Computed values

C_i near SiO2 on polar-face 4H-SiC (model 3), 5.0 Å into the amorphous SiO2 from interface 2, the C face, (000-1), of 4H-SiC against SiO2, bonded to 1 O + 1 Si at charge +2, bonded to 1 O + 2 Si at charge -2 by r2SCAN (remark: one site in one model; one charge is only metastable; includes a wider rearrangement of the stack; not converged with the cell's size; the same calculation in HSE06 missed its lab check) → trap energy ET − EV for the +2/+1 transition, with EV of 4H-SiC -0.06 eV, trap energy ET − EV for the +2/0 transition, with EV of 4H-SiC -0.20 eV